Simulation summary

r2SCAN+rVV10 run on (101) surface of α-cristobalite SiO₂ with a single-silanol density of 4.9 nm⁻², C atom (in C9H16HfN2; bonded to 2 H and N) of the adsorbed product of the step O-Hf(C5H5)(NMe2)2* + H → O-Hf(C5H5)(NMe2)(NMeCH2)* + H2 (earlier: HfCp(NMe2)3 binds at O-H and loses NMe2 as HNMe2), areal coverage of 0.61 per square nanometer (remark: the product may have lower forms) finished: C-H bond distance = 1.08 Å, C-N bond distance = 1.36 Å, Δz above the uppermost heavy atom of the adsorbate-free surface = 3.0 Å
r2SCAN+rVV10 run on clean monoclinic HfO₂(001) slab, C atom (bonded to 2 H, C and S) of intact adsorbed EtSH, areal coverage of 0.95 per square nanometer (remark: the surface is metastable, as it has a lower form; at best metastable, as a reacted form is lower) finished: C-H bond distance = 1.09 Å, carbon–carbon bond length = 1.52 Å, C-S bond distance = 1.83 Å, Δz above the uppermost heavy atom of the adsorbate-free surface = 2.4 Å
r2SCAN+rVV10 run on Mo(110)-(2×1) with 0.5 ML of O in threefold hollow sites, C atom (bonded to 2 H and 2 C; one of 2 alike) of intact adsorbed BuNH2, areal coverage of 0.89 per square nanometer finished: C-H bond distance = 1.10 Å, carbon–carbon bond length = 1.52 Å, Δz above the uppermost heavy atom of the adsorbate-free surface = 3.0 Å
r2SCAN+rVV10 run on Ru(0001), with a quarter layer of O in hcp hollows (2×2), C atom (bonded to H, 2 C and Hf; one of 10 alike) of intact adsorbed HfCp2Cl2, coverage 0.99 per nm² finished: C-H bond distance = 1.08 Å, carbon–carbon bond length = 1.41 Å, C-Hf bond distance = 2.62 Å, Δz above the uppermost heavy atom of the adsorbate-free surface = 2.2 Å
r2SCAN+rVV10 run on bare (010) surface of NiSi (space group Pnma, b < a and b < c), C atom (in C2H5; bonded to 2 H and C, and to Si of the surface; one of 2 alike) of reacted GaEt3 (split into C2H5Ga (on Ni) and 2 × C2H5 (on Si)), areal coverage of 0.89 per square nanometer (remark: the thin slab distorts; the surface is metastable, as it has a lower form; other products may be lower) finished: C-H bond distance = 1.10 Å, carbon–carbon bond length = 1.53 Å, C(adsorbate)-Si(surface) bond distance = 1.91 Å, Δz above the uppermost heavy atom of the adsorbate-free surface = 2.0 Å
r2SCAN+rVV10 run on hydroxylated (0001) surface of α-Al₂O₃ with a bridging OH density of 15.3 nm⁻², C atom (in C3H9HfO3; bonded to 3 H and O; one of 3 alike) of the adsorbed product of the step O-H* + Hf(OMe)4 → O-Hf(OMe)3* + MeOH, areal coverage of 0.73 per square nanometer (remark: the product may have lower forms) finished: C-H bond distance = 1.10 Å, C-O bond distance = 1.40 Å, Δz above the uppermost heavy atom of the adsorbate-free surface = 3.5 Å
r2SCAN+rVV10 run on Si0.5Ge0.5(100)-(2×1), with one H on each dimer atom, C atom (in C2H5; bonded to 2 H and C, and to Si of the surface) of reacted C2H4 (turned into C2H5 (with H from the slab, on Si)), coverage 0.82 per nm² (remark: one random arrangement of the alloy; other products may be lower) finished: C-H bond distance = 1.10 Å, carbon–carbon bond length = 1.53 Å, C(adsorbate)-Si(surface) bond distance = 1.89 Å, Δz above the uppermost heavy atom of the adsorbate-free surface = 1.7 Å
r2SCAN+rVV10 run on bare Ir(111) surface, C atom (in CHO; bonded to H and O, and to Ir of the surface) of reacted HCHO (split into CHO (on Ir) and H (on Ir)), areal coverage of 0.98 per square nanometer (remark: other products may be lower) finished: C-H bond distance = 1.10 Å, C-O bond distance = 1.25 Å, C(adsorbate)-Ir(surface) bond distance = 1.95 Å, Δz above the uppermost heavy atom of the adsorbate-free surface = 1.9 Å
r2SCAN+rVV10 run on gaseous tris(dimethylamido)(methyl)tin (SnMe(NMe2)3), C atom (bonded to 3 H and Sn), free molecule finished: C-H bond distance = 1.09 Å, C-Sn bond distance = 2.14 Å
HSE06 at r2SCAN's lattice run on monoclinic zirconium dioxide in P2₁/c, no. 14, defect pair of carbon replacing oxygen and hydrogen at an interstitial site, q = +3, 3-coordinate O site, point group C1 finished: C-H bond distance at the defect site = 1.089 Å
r2SCAN+rVV10 run on gaseous 1,2,4-triazole, C atom (bonded to H and 2 N; C-N 1.32 to 1.36 Å), free molecule finished: C-H bond distance = 1.08 Å
r2SCAN+rVV10 run on bare Cu(111) surface, C atom (bonded to H and 2 C; one of 2 alike) of intact adsorbed thiophene, areal coverage of 1.14 per square nanometer finished: C-H bond distance = 1.08 Å, smallest bond length d(C–C) = 1.37 Å, maximum C–C bond length = 1.42 Å, Δz above the uppermost heavy atom of the adsorbate-free surface = 2.7 Å
r2SCAN+rVV10 run on clean (100)-oriented TiN surface, C atom (in C5H5; bonded to H and 2 C, and to Ti of the surface; one of 2 alike) of the adsorbed product of the step RuCp2 → Ru(C5H5)* + C5H5*, areal coverage of 0.86 per square nanometer (remark: the product may have lower forms) finished: C-H bond distance = 1.09 Å, carbon–carbon bond length = 1.42 Å, C(adsorbate)-Ti(surface) bond distance = 2.65 Å, Δz above the uppermost heavy atom of the adsorbate-free surface = 2.4 Å
r2SCAN+rVV10 run on bare W(110), C atom (bonded to H and 2 C, and to 2 W of the surface; C-C 1.49 to 1.50 Å, C-surface W 2.23 to 2.48 Å; one of 2 alike) of intact adsorbed RuCp2, coverage 0.88 per nm² (remark: partly dissociated, with a bond stretched by over 18%) finished: C-H bond distance = 1.12 Å, Δz above the uppermost heavy atom of the adsorbate-free surface = 2.0 Å
r2SCAN+rVV10 run on hydrogen-passivated Si(100)-2×1 surface with a single H on every dimer atom, C atom (in C10H14IrO4; bonded to 3 H and C; one of 4 alike) of the adsorbed product of the step Si-H* + Ir(acac)3 → Si-Ir(acac)2* + Hacac, areal coverage of 0.85 per square nanometer (remark: the product may have lower forms) finished: C-H bond distance = 1.09 Å, carbon–carbon bond length = 1.50 Å, Δz above the uppermost heavy atom of the adsorbate-free surface = 3.5 Å